First-principles data

Task: estimate the ωB97M-V/SMD//B3LYP-D4 result for the aqueous oxidation of the Si-Si bond of SiF3-SiH2BH3⁻ (a cluster model of boron-doped silicon) by HO2⁻ (3 further explicit waters, etchant at 1 mol/L, multistep oxidation) (remark: this method missed its lab check; continuum solvation is poor at so high a charge).
Answer: gas-phase electronic part of the Gibbs energy barrier at 25 °C 70.1 kJ/mol, continuum solvation part of the Gibbs energy barrier at 25 °C -19.2 kJ/mol, zero-point part of the Gibbs energy barrier at 25 °C -7.5 kJ/mol, thermal enthalpy part of the Gibbs energy barrier at 25 °C 1.4 kJ/mol and entropic (-TΔS) part of the Gibbs energy barrier at 25 °C -4.2 kJ/mol

Task: estimate the ωB97M-V/SMD//B3LYP-D4 result for the reaction Si(SiH₃)(OH)₂-SiH₃ + HF (Si-Si cleavage, aqueous, Si cluster model) (1 extra explicit H2O, etchant concentration 1 mol/L, stepwise via adduct) (remark: this method missed its lab check).
Answer: gas-phase electronic part of the Gibbs energy barrier at 25 °C 124.1 kJ/mol, continuum solvation part of the Gibbs energy barrier at 25 °C -76.6 kJ/mol, zero-point part of the Gibbs energy barrier at 25 °C 0.8 kJ/mol, thermal enthalpy part of the Gibbs energy barrier at 25 °C 0.2 kJ/mol and entropic (-TΔS) part of the Gibbs energy barrier at 25 °C 40.2 kJ/mol

Q: What does ωB97M-V/SMD//B3LYP-D4 give for the aqueous oxidation of the Ge-H bond of GeH2(GeH3)-H (a cluster model of germanium) by ClO⁻ (3 further explicit waters, etchant at 1 mol/L, one-step oxidation) (remark: this method missed its lab check; B3LYP-D4 and ωB97M-V disagree, so the saddle may be misplaced; only the oxidant's O transfer was searched, and its Cl transfer may be much faster; ωB97M-V's barriers for Ge and SiGe are far above those from measured etch rates)?
A: The gas-phase electronic part of the Gibbs energy barrier at 25 °C is 77.2 kJ/mol, the continuum solvation part of the Gibbs energy barrier at 25 °C is -2.5 kJ/mol, the zero-point part of the Gibbs energy barrier at 25 °C is 3.6 kJ/mol, the thermal enthalpy part of the Gibbs energy barrier at 25 °C is -2.5 kJ/mol and the entropic (-TΔS) part of the Gibbs energy barrier at 25 °C is 58.0 kJ/mol.

Task: estimate the ωB97M-V/SMD//B3LYP-D4 result for the Si-C hydrolysis step in acidic wet etching of low-k OSG (modeled by the Si(OH)₃-CH₃ cluster) with aqueous H₃O⁺ (no extra explicit waters, [etchant] = 1 mol/L, direct path with no adduct formed) (remark: this method missed its lab check; a structure keeps a stray imaginary mode; with so few waters the barrier may be far off).
Answer: gas-phase electronic part of the Gibbs energy barrier at 25 °C 158.3 kJ/mol, continuum solvation part of the Gibbs energy barrier at 25 °C -19.1 kJ/mol, zero-point part of the Gibbs energy barrier at 25 °C -12.5 kJ/mol, thermal enthalpy part of the Gibbs energy barrier at 25 °C -0.7 kJ/mol and entropic (-TΔS) part of the Gibbs energy barrier at 25 °C 3.0 kJ/mol

Task: estimate the ωB97M-V/SMD//B3LYP-D4 result for Si–H bond cleavage in the silicon cluster model SiH(SiH₃)₂-H by HF₂⁻ in aqueous solution (1 extra explicit H2O, etchant concentration 1 mol/L, stepwise via adduct) (remark: this method missed its lab check; rough, as its top isn't a saddle; with so few waters the barrier may be far off).
Answer: gas-phase electronic part of the Gibbs energy barrier at 25 °C 11.3 kJ/mol, continuum solvation part of the Gibbs energy barrier at 25 °C 30.4 kJ/mol and zero-point part of the Gibbs energy barrier at 25 °C -2.5 kJ/mol

Task: estimate the ωB97M-V/SMD//B3LYP-D4 result for the aqueous cleavage of the Si-O bond of SiF3-OSi(OH)3 (a cluster model of SiO2) by HF (6 further explicit waters, etchant at 1 mol/L, associative path) (remark: this method missed its lab check).
Answer: gas-phase electronic part of the Gibbs energy barrier at 25 °C 62.8 kJ/mol, continuum solvation part of the Gibbs energy barrier at 25 °C -32.6 kJ/mol, zero-point part of the Gibbs energy barrier at 25 °C -3.3 kJ/mol, thermal enthalpy part of the Gibbs energy barrier at 25 °C 0.0 kJ/mol and entropic (-TΔS) part of the Gibbs energy barrier at 25 °C -1.7 kJ/mol

Task: estimate the ωB97M-V/SMD//B3LYP-D4 result for the aqueous etch step in which water breaks the Ge-O bond of Ge(OH)₃-OSiH₃ (cluster model for SiGe oxide) (associative pathway in pure water, 4 extra explicit H2O) (remark: this method missed its lab check).
Answer: gas-phase electronic part of the Gibbs energy barrier at 25 °C -39.0 kJ/mol, continuum solvation part of the Gibbs energy barrier at 25 °C 11.9 kJ/mol, zero-point part of the Gibbs energy barrier at 25 °C 17.5 kJ/mol, thermal enthalpy part of the Gibbs energy barrier at 25 °C -8.5 kJ/mol and entropic (-TΔS) part of the Gibbs energy barrier at 25 °C 71.0 kJ/mol

Task: estimate the ωB97M-V/SMD//B3LYP-D4 result for aqueous Mo–N bond cleavage by H2O in MoO₂(OH)-NHMoO₂OH (oxidized Mo nitride surface cluster) (hydrolyzed in pure water, 3 more waters included explicitly) (remark: this method missed its lab check; the metal has fewer neighbors than in many solids, so may react far more easily than its film; the metal may hold too few waters; ωB97M-V's barriers on metals are below measured ones; forms with a further bridge, which can be much lower, were left out).
Answer: gas-phase electronic part of the Gibbs energy barrier at 25 °C -17.3 kJ/mol, continuum solvation part of the Gibbs energy barrier at 25 °C 53.7 kJ/mol, zero-point part of the Gibbs energy barrier at 25 °C -12.8 kJ/mol, thermal enthalpy part of the Gibbs energy barrier at 25 °C -1.5 kJ/mol and entropic (-TΔS) part of the Gibbs energy barrier at 25 °C 1.5 kJ/mol

Task: estimate the ωB97M-V/SMD//B3LYP-D4 result for the aqueous cleavage of the Hf-O bond of Hf(OH)3-OZr(OH)3 (a cluster model of doped or mixed HfO2) by H2O2 (keeping its O-O bond) (3 further explicit waters, etchant at 1 mol/L, a path on which the metal first binds the new group) (remark: this method missed its lab check; the metal has fewer neighbors than in many solids, so may react far more easily than its film; the metal may hold too few waters; ωB97M-V's barriers on metals are below measured ones; forms with a further bridge, which can be much lower, were left out).
Answer: gas-phase electronic part of the Gibbs energy barrier at 25 °C 87.4 kJ/mol, continuum solvation part of the Gibbs energy barrier at 25 °C -36.5 kJ/mol, zero-point part of the Gibbs energy barrier at 25 °C 3.1 kJ/mol, thermal enthalpy part of the Gibbs energy barrier at 25 °C -4.3 kJ/mol and entropic (-TΔS) part of the Gibbs energy barrier at 25 °C 7.3 kJ/mol

Task: estimate the ωB97M-V/SMD//B3LYP-D4 result for the Hf–O bond-breaking reaction of Hf(OH)₃-OHf(OH)₃ (HfO₂ cluster model) in water with NH₂OH as the O-nucleophile (explicit solvation by 3 further H2O, 1 mol dm⁻³ etchant, mechanism in which the metal first coordinates the new ligand) (remark: this method missed its lab check; the metal has fewer neighbors than in many solids, so may react far more easily than its film; the metal may hold too few waters; ωB97M-V's barriers on metals are below measured ones; forms with a further bridge, which can be much lower, were left out).
Answer: gas-phase electronic part of the Gibbs energy barrier at 25 °C 95.6 kJ/mol, continuum solvation part of the Gibbs energy barrier at 25 °C -34.3 kJ/mol, zero-point part of the Gibbs energy barrier at 25 °C -3.3 kJ/mol, thermal enthalpy part of the Gibbs energy barrier at 25 °C -0.5 kJ/mol and entropic (-TΔS) part of the Gibbs energy barrier at 25 °C -1.0 kJ/mol

Q: What does ωB97M-V/SMD//B3LYP-D4 give for Ge–O scission in SiGe oxide by F⁻(aq) (cluster model: Ge(OH)₃-OSiH₃) (2 additional explicit water molecules, 1 M etchant, associative mechanism) (remark: this method missed its lab check)?
A: The gas-phase electronic part of the Gibbs energy barrier at 25 °C is 47.4 kJ/mol, the continuum solvation part of the Gibbs energy barrier at 25 °C is 11.6 kJ/mol, the zero-point part of the Gibbs energy barrier at 25 °C is -3.4 kJ/mol, the thermal enthalpy part of the Gibbs energy barrier at 25 °C is -2.8 kJ/mol and the entropic (-TΔS) part of the Gibbs energy barrier at 25 °C is 4.3 kJ/mol.

Task: estimate the ωB97M-V/SMD//B3LYP-D4 result for the aqueous cleavage of the Si-O bond of Si(CH3)(OH)2-OSiH3 (a cluster model of a low-k organosilicate) by H3PO4 with H3O⁺ (3 further explicit waters, etchant at 1 mol/L, its parts already together, associative path) (remark: this method missed its lab check).
Answer: gas-phase electronic part of the Gibbs energy barrier at 25 °C 16.3 kJ/mol, continuum solvation part of the Gibbs energy barrier at 25 °C -8.4 kJ/mol, zero-point part of the Gibbs energy barrier at 25 °C 13.2 kJ/mol and thermal enthalpy part of the Gibbs energy barrier at 25 °C -5.1 kJ/mol

Task: estimate the ωB97M-V/SMD//B3LYP-D4 result for the rupture of the Si–N linkage upon HF₂⁻ attack on Si(NH₂)₂(OH)–NHSiH₃ (a molecular model of silicon nitride) in aqueous media (6 additional explicit water molecules, 1 M etchant, associative mechanism) (remark: this method missed its lab check; probably overstates the barrier, as another protonated group would leave first; a lower path may exist; ωB97M-V's Si-N barriers are far below those from measured etch rates).
Answer: gas-phase electronic part of the Gibbs energy barrier at 25 °C 111.4 kJ/mol, continuum solvation part of the Gibbs energy barrier at 25 °C -28.4 kJ/mol, zero-point part of the Gibbs energy barrier at 25 °C -15.5 kJ/mol, thermal enthalpy part of the Gibbs energy barrier at 25 °C -3.7 kJ/mol and entropic (-TΔS) part of the Gibbs energy barrier at 25 °C 7.4 kJ/mol

Q: What does ωB97M-V/SMD//B3LYP-D4 give for Ga–O bond cleavage in Ga(OH)F(H₂O)-OGa(OH)₂(H₂O) (a cluster model of Ga₂O₃) by HCl in aqueous solution (with 3 extra waters treated explicitly, 1 mol L⁻¹ preassembled etchant, metal first coordinates the incoming group) (remark: this method missed its lab check; the metal has fewer neighbors than in many solids, so may react far more easily than its film; the metal may hold too few waters; ωB97M-V's barriers on metals are below measured ones; forms with a further bridge, which can be much lower, were left out)?
A: The gas-phase electronic part of the Gibbs energy barrier at 25 °C is 36.4 kJ/mol, the continuum solvation part of the Gibbs energy barrier at 25 °C is -6.3 kJ/mol and the zero-point part of the Gibbs energy barrier at 25 °C is 5.2 kJ/mol.

Task: estimate the ωB97M-V/SMD//B3LYP-D4 result for Si–C bond breaking by OH⁻ ions in aqueous solution for SiF₃–C₆H₅, a cluster model of an unexposed or plasma-treated low-k dielectric film (3 additional explicit water molecules, 1 M etchant, associative mechanism) (remark: this method missed its lab check).
Answer: gas-phase electronic part of the Gibbs energy barrier at 25 °C 143.2 kJ/mol, continuum solvation part of the Gibbs energy barrier at 25 °C -6.1 kJ/mol, zero-point part of the Gibbs energy barrier at 25 °C -10.5 kJ/mol, thermal enthalpy part of the Gibbs energy barrier at 25 °C -4.3 kJ/mol and entropic (-TΔS) part of the Gibbs energy barrier at 25 °C 9.6 kJ/mol

Task: estimate the ωB97M-V/SMD//B3LYP-D4 result for the attack of HF(aq) that breaks the Si–N bond of SiF₃-NHSiH₃ (a cluster representing silicon nitride) (6 additional explicit water molecules, 1 M etchant, associative mechanism) (remark: this method missed its lab check; ωB97M-V's Si-N barriers are far below those from measured etch rates).
Answer: gas-phase electronic part of the Gibbs energy barrier at 25 °C 64.5 kJ/mol, continuum solvation part of the Gibbs energy barrier at 25 °C -12.0 kJ/mol, zero-point part of the Gibbs energy barrier at 25 °C -9.9 kJ/mol, thermal enthalpy part of the Gibbs energy barrier at 25 °C 1.4 kJ/mol and entropic (-TΔS) part of the Gibbs energy barrier at 25 °C -5.6 kJ/mol